First-principles data

ZrSiC2 (space group R3m), neutral Si vacancy, 28-atom cell, from the pure elements by DFT (LDA) (remark: doubtful: it includes the strain energy of another functional's geometry) → ΔE$_{f}$ 7.0 eV
CoNiSi4 (space group R-3m), neutral Si vacancy (10-fold site), 24-atom cell, from the pure elements by DFT (PBEsol) → ΔE$_{f}$ 2.5 eV
ordered Hf$_{0.5}$Zr$_{0.5}$N (space group P$\bar{6}$m2, #187), neutral zirconium monovacancy (V$_{Zr}$), pure-element reservoirs, 36-atom supercell by DFT (PBE) → ΔE$_{f}$ 3.7 eV
rutile-type IrO$_{2}$, neutral interstitial hydrogen atom (H$_{i}$), O-rich case, periodic cell with 24 atoms by DFT (PBEsol) → ΔE$_{f}$ 0.1 eV
SnO$_{2}$ (space group Cmmm, #65), neutral oxygen monovacancy (V$_{O}$) (site 1 of 2), (110) biaxial strain ε = -2.4%, 24-atom cell, O-rich limit by DFT (LDA) (remark: doubtful: it includes the strain energy of another functional's geometry) → ΔE$_{f}$ 4.5 eV
RuCoNi2Si8 (space group P4/mmm), neutral Si interstitial, 24-atom cell, from the pure elements by MACE-MPA-0 (machine-learned potential) → ΔE$_{f}$ 2.4 eV
CdZnIn$_{4}$O$_{8}$ (space group F$\bar{4}$3m, #216), neutral indium monovacancy (V$_{In}$), pure-element reservoirs, 28-atom supercell by SevenNet-l3i5 (machine-learned potential) → ΔE$_{f}$ 8.0 eV
BaCd$_{2}$Sb$_{2}$ (space group P$\bar{3}$m1, #164), neutral barium monovacancy (V$_{Ba}$), pure-element reservoirs, 30-atom supercell by DFT (PBEsol) (remark: doubtful: it includes the strain energy of another functional's geometry) → ΔE$_{f}$ 4.1 eV
ZrTi$_{2}$N$_{3}$ (space group P$\bar{3}$m1, #164), neutral zirconium monovacancy (V$_{Zr}$), pure-element reservoirs, 24-atom supercell by DFT (LDA) (remark: doubtful: it includes the strain energy of another functional's geometry) → ΔE$_{f}$ 3.7 eV
Li2TaNbO6 (space group R3), neutral Nb vacancy, 40-atom cell, from the pure elements by DFT (r2SCAN) (remark: doubtful: it includes the strain energy of another functional's geometry) → ΔE$_{f}$ 18.2 eV
GeSSe (space group C2, #5), neutral germanium antisite on the sulfur site (Ge$_{S}$), pure-element reservoirs, 36-atom supercell by WC (remark: doubtful: it includes the strain energy of another functional's geometry) → ΔE$_{f}$ 1.1 eV
CaPdPb (space group P$\bar{6}$2m, #189), neutral palladium monovacancy (V$_{Pd}$) (next to 3 Ca and 6 Pb), pure-element reservoirs, 27-atom supercell by DFT (PBEsol) → ΔE$_{f}$ 1.2 eV
Bi2Te3, neutral Te vacancy (6-fold site) in a sheet, 35-atom cell, Bi-rich by PET-OMat-S+D3(BJ) (machine-learned potential) → ΔE$_{f}$ 1.9 eV
GeSi$_{5}$C$_{6}$ (space group P3m1, #156), neutral carbon antisite on the germanium site (C$_{Ge}$), pure-element reservoirs, 48-atom supercell by DFT (PBEsol) → ΔE$_{f}$ 2.1 eV
Nb3MoCN2 (space group I4mm), neutral Nb vacancy (5-fold site), 35-atom cell, from the pure elements by DFT (LDA) (remark: doubtful: it includes the strain energy of another functional's geometry) → ΔE$_{f}$ 3.3 eV
orthorhombic tridymite (SiO$_{2}$) (space group C222$_{1}$, #20), neutral interstitial copper atom (Cu$_{i}$), Si-rich case, periodic cell with 36 atoms by DFT (PBEsol) → ΔE$_{f}$ 3.9 eV
Ta$_{2}$NbN$_{3}$ (space group P$\bar{6}$2c, #190), neutral nitrogen self-interstitial (N$_{i}$), pure-element reservoirs, 36-atom supercell by MACE-MPA-0 (machine-learned potential) → ΔE$_{f}$ 0.2 eV
Mg2SnGeO6 (space group R3), neutral Ge vacancy, 40-atom cell, from the pure elements by DFT (LDA) (remark: doubtful: it includes the strain energy of another functional's geometry) → ΔE$_{f}$ 11.8 eV
SrGa2H2 (space group P-3m1), neutral Sr vacancy, 30-atom cell, from the pure elements by PET-MAD-S 1.6 (machine-learned potential) → ΔE$_{f}$ 3.4 eV
2H-WSe2 (space group P63/mmc), neutral Li interstitial, under +1% of biaxial strain in the (0001) plane, 24-atom cell, Se-rich by PBE+D3(BJ) → ΔE$_{f}$ -0.1 eV
Bi2Sb4Te9, neutral Sb vacancy (site 1 of 4) in a sheet, 30-atom cell, from the pure elements by PBE+D3(BJ) (remark: doubtful: it includes the strain energy of another functional's geometry) → ΔE$_{f}$ 2.5 eV
Mo4SSe7 (space group Pm), neutral Se vacancy (site 2 of 7), 24-atom cell, from the pure elements by r²SCAN+rVV10 (remark: doubtful: it includes the strain energy of another functional's geometry) → ΔE$_{f}$ 3.0 eV
Rb$_{3}$AuO$_{2}$ (space group R$\bar{3}$c, #167), neutral oxygen monovacancy (V$_{O}$), pure-element reservoirs, 24-atom supercell by PBEsol+D3(BJ) (remark: doubtful: it includes the strain energy of another functional's geometry) → ΔE$_{f}$ 3.8 eV
ordered W$_{0.5}$Mo$_{0.5}$Te$_{2}$ (space group P2$_{1}$/m, #11), neutral tungsten monovacancy (V$_{W}$), pure-element reservoirs, 24-atom supercell by PBE+D3(BJ) → ΔE$_{f}$ 1.8 eV